Formula & Case & Method & Remark & Quadrupole coupling C_Q of ²H [MHz] & Field-gradient asymmetry η \\
\hline
amorphous In-Ga oxide (In:Ga = 3:1) & H atom (of a hydroxyl; nearest O at 0.982 and 1.81 Å; its O has In at 2.10 Å (which has 5 O), In at 2.24 Å (6 O)) at interstitial H (charge -1; as a hydroxyl; nearest metals In at 2.5 Å, In at 2.5 Å, In at 2.8 Å, In at 3.0 Å and In at 3.1 Å) & HSE06 on r2SCAN geometries & such values missed their lab check, which had only other elements; a learned potential made the glass; it may ionize in a larger cell; metals trap two of the electrons, and in HSE06 such forms are almost never as stable as charge +1; includes a lasting rearrangement of the glass & 0.240 & 0.10 \\
a-InGaZnO$_4$ at a low density of 5.53 g/cm³ & H atom (neighbours Ga at 1.54 Å (which has 3 O); nearest O at 2.86 and 2.86 Å) at an O vacancy holding one H (charge -1; as H on metal; the missing O was bonded to 3 In and 1 Ga; nearest metals Ga at 1.9 Å, In at 2.6 Å, In at 2.7 Å, In at 3.1 Å and Ga at 3.2 Å) & LAK on r2SCAN geometries & such values missed their lab check, which had only other elements; a learned potential made the glass; metals trap two of the electrons, and in HSE06 such forms are almost never as stable as charge +1; includes a lasting rearrangement of the glass & 0.081 & 0.04 \\
amorphous In-Zn oxide (In:Zn = 1:3) & H atom (of a hydroxyl; nearest O at 0.989 and 1.77 Å; its O has Zn at 2.01 Å (which has 4 O), Zn at 2.23 Å (4 O), Zn at 2.32 Å (4 O), In at 2.47 Å (6 O)) at an O vacancy holding two H (charge +2; as one H on metal and a hydroxyl; the missing O was bonded to 2 In and 2 Zn; nearest metals Zn at 1.8 Å, Zn at 2.3 Å, In at 2.5 Å, In at 2.6 Å and Zn at 2.8 Å) & LAK on r2SCAN geometries & such values missed their lab check, which had only other elements; a learned potential made the glass & 0.216 & 0.10 \\
Ga$_2$O$_3$ with an amorphous structure & H atom (neighbours Ga at 1.67 Å (which has 4 O), Ga at 1.80 Å (4 O); nearest O at 2.33 and 2.37 Å) at an O vacancy holding two H (charge 0; as two H on metals; the missing O was bonded to 4 Ga; nearest metals Ga at 1.8 Å, Ga at 2.1 Å, Ga at 2.2 Å, Ga at 2.3 Å and Ga at 3.2 Å) & LAK on r2SCAN geometries & such values missed their lab check, which had only other elements; a learned potential made the glass; the sign means little, as η is near 1 & 0.052 & 0.90 \\
a-In–Ga–Zn–O with cation ratio In:Ga:Zn = 1:3:2 & H atom (neighbours Ga at 1.76 Å (which has 4 O), In at 1.94 Å (4 O); nearest O at 2.50 and 2.62 Å; H at 2.20 Å) at an O vacancy holding two H (charge 0; as two H on metals; the missing O was bonded to 2 In and 1 Ga; nearest metals In at 1.8 Å, Ga at 1.8 Å, In at 2.3 Å, Ga at 3.1 Å and Ga at 3.2 Å) & HSE06 on r2SCAN geometries & such values missed their lab check, which had only other elements; a learned potential made the glass & 0.041 & 0.74 \\
a-In–Ga–Zn–O with cation ratio In:Ga:Zn = 2:2:1 & H atom (of a hydroxyl; nearest O at 0.993 and 1.78 Å; its O has In at 2.24 Å (which has 5 O), In at 2.25 Å (6 O), In at 2.37 Å (6 O)) at interstitial H (charge -1; as a hydroxyl; nearest metals In at 2.6 Å, In at 2.8 Å, In at 2.9 Å, Ga at 3.0 Å and In at 3.1 Å) & HSE06 on r2SCAN geometries & such values missed their lab check, which had only other elements; a learned potential made the glass; the structure isn't a minimum in HSE06; metals trap two of the electrons, and in HSE06 such forms are almost never as stable as charge +1; includes a lasting rearrangement of the glass & 0.214 & 0.07 \\
amorphous In-Ga mixed oxide with a molar In-to-Ga ratio of 1:2 & H atom (of a hydroxyl; nearest O at 1.000 and 1.61 Å; its O has In at 2.13 Å (which has 6 O), In at 2.19 Å (5 O), In at 2.30 Å (6 O)) at interstitial H (charge +1; as a hydroxyl; nearest metals Ga at 2.5 Å, In at 2.6 Å, In at 2.6 Å, In at 2.9 Å and In at 2.9 Å) & LAK on r2SCAN geometries & such values missed their lab check, which had only other elements; a learned potential made the glass; includes a lasting rearrangement of the glass & 0.190 & 0.10 \\
amorphous In-Ga-Zn oxide (In:Ga:Zn = 5:1:3) & H atom (neighbours Ga at 1.74 Å (which has 4 O), In at 2.25 Å (5 O), In at 2.36 Å (5 O); nearest O at 2.56 and 2.66 Å) at an O vacancy holding one H (charge +1; as H on metal; the missing O was bonded to 3 In and 1 Ga; nearest metals Ga at 1.8 Å, In at 2.2 Å, In at 2.3 Å, In at 2.3 Å and In at 3.4 Å) & LAK on r2SCAN geometries & such values missed their lab check, which had only other elements; a learned potential made the glass & 0.045 & 0.16 \\
amorphous In-Ga mixed oxide with a molar In-to-Ga ratio of 2:1 & H atom (neighbours In at 1.88 Å (which has 4 O), In at 1.92 Å (4 O); nearest O at 2.64 and 2.70 Å) at interstitial H (charge -1; as H on metal; nearest metals In at 1.9 Å, In at 1.9 Å, In at 2.8 Å, In at 3.0 Å and In at 3.3 Å) & LAK on r2SCAN geometries & such values missed their lab check, which had only other elements; a learned potential made the glass; usually not the lowest form at this charge; includes a lasting rearrangement of the glass & 0.072 & 0.11 \\
a-In–Ga–Zn–O with cation ratio In:Ga:Zn = 2:1:1 & H atom (neighbours Zn at 1.64 Å (which has 3 O), In at 1.83 Å (5 O); nearest O at 2.67 and 2.83 Å) at interstitial H (charge -1; as H on metal; nearest metals Zn at 1.6 Å, In at 1.8 Å, In at 3.2 Å, In at 3.4 Å and Ga at 3.5 Å) & LAK on r2SCAN geometries & such values missed their lab check, which had only other elements; a learned potential made the glass; usually not the lowest form at this charge; includes a lasting rearrangement of the glass & 0.084 & 0.14 \\
a-In–Ga–Zn–O with cation ratio In:Ga:Zn = 1:1:2 & H atom (of a hydroxyl; nearest O at 0.971 and 2.25 Å; its O has Ga at 1.97 Å (which has 5 O), Zn at 2.10 Å (4 O), Zn at 2.21 Å (4 O)) at interstitial H (charge +1; as a hydroxyl; nearest metals Ga at 2.3 Å, Zn at 2.4 Å, Zn at 2.5 Å, Zn at 2.6 Å and In at 3.1 Å) & r²SCAN & such values missed their lab check, which had only other elements; a learned potential made the glass & 0.290 & 0.04 \\
amorphous In-Ga mixed oxide with a molar In-to-Ga ratio of 1:1 & H atom (of a hydroxyl; nearest O at 0.980 and 2.03 Å; its O has In at 2.17 Å (which has 5 O), In at 2.34 Å (6 O), In at 2.59 Å (7 O)) at interstitial H (charge +1; as a hydroxyl; nearest metals In at 2.7 Å, In at 2.7 Å, In at 2.9 Å, Ga at 2.9 Å and In at 3.0 Å) & r²SCAN & such values missed their lab check, which had only other elements; a learned potential made the glass & 0.252 & 0.05 \\
a-In–Ga–Zn–O with cation ratio In:Ga:Zn = 2:1:3 & H atom (neighbours Ga at 1.58 Å (which has 3 O), Zn at 2.05 Å (4 O); nearest O at 2.40 and 2.62 Å) at an O vacancy holding one H (charge +1; as H on metal; the missing O was bonded to 1 In, 2 Ga and 1 Zn; nearest metals Ga at 1.8 Å, Zn at 2.0 Å, Ga at 2.3 Å, In at 2.6 Å and In at 3.3 Å) & r²SCAN & such values missed their lab check, which had only other elements; a learned potential made the glass & 0.066 & 0.21 \\
In$_2$O$_3$ with an amorphous structure & H atom (of a hydroxyl; nearest O at 0.970 and 2.40 Å; its O has In at 2.18 Å (which has 6 O), In at 2.18 Å (5 O), In at 2.57 Å (6 O)) at interstitial H (charge +1; as a hydroxyl; nearest metals In at 2.6 Å, In at 2.6 Å, In at 2.8 Å, In at 2.8 Å and In at 3.5 Å) & r²SCAN & such values missed their lab check, which had only other elements; a learned potential made the glass & 0.292 & 0.05 \\
a-In–Ga–Zn–O with cation ratio In:Ga:Zn = 1:1:4 & H atom (of a hydroxyl; nearest O at 1.002 and 1.64 Å; its O has Zn at 2.00 Å (which has 4 O), Zn at 2.03 Å (4 O), Zn at 2.08 Å (6 O)) at interstitial H (charge +1; as a hydroxyl; nearest metals Zn at 2.4 Å, Zn at 2.4 Å, Zn at 2.5 Å, Zn at 2.7 Å and Zn at 2.8 Å) & r²SCAN & such values missed their lab check, which had only other elements; a learned potential made the glass & 0.189 & 0.01 \\
a-In–Ga–Zn–O with cation ratio In:Ga:Zn = 1:2:1 & H atom (of a hydroxyl; nearest O at 0.981 and 1.87 Å; its O has Ga at 1.92 Å (which has 4 O), Ga at 1.99 Å (5 O)) at interstitial H (charge +1; as a hydroxyl; nearest metals Ga at 2.4 Å, Ga at 2.4 Å, Ga at 2.7 Å, Ga at 2.8 Å and Ga at 3.2 Å) & HSE06 on r2SCAN geometries & such values missed their lab check, which had only other elements; a learned potential made the glass; includes a lasting rearrangement of the glass & 0.244 & 0.10 \\
a-In–Ga–Zn–O with cation ratio In:Ga:Zn = 3:1:2 & H atom (neighbours Zn at 1.80 Å (which has 5 O), In at 1.90 Å (4 O); nearest O at 2.68 and 2.69 Å) at an O vacancy holding one H (charge +1; as H on metal; the missing O was bonded to 2 In and 2 Zn; nearest metals Zn at 1.8 Å, In at 2.1 Å, In at 2.5 Å, Zn at 2.6 Å and In at 3.1 Å) & r²SCAN & such values missed their lab check, which had only other elements; a learned potential made the glass & 0.061 & 0.08 \\
a-In–Ga–Zn–O with cation ratio In:Ga:Zn = 1:4:1 & H atom (neighbours Ga at 1.55 Å (which has 3 O); nearest O at 2.64 and 2.72 Å) at interstitial H (charge -1; as H on metal; nearest metals Ga at 1.6 Å, Ga at 2.9 Å, Ga at 3.1 Å, In at 3.2 Å and In at 3.2 Å) & HSE06 on r2SCAN geometries & such values missed their lab check, which had only other elements; a learned potential made the glass; usually not the lowest form at this charge; includes a lasting rearrangement of the glass & 0.078 & 0.02 \\